First-principles data

## Sr15Co2Sc2Ti6O35 in P-1
DFT (r2SCAN) results
remark: the magnetic order is undecided
net moment: 0.07 μB/atom

## Ti2Si in P-62m
DFT (r2SCAN) results
net moment: 0.00 μB/atom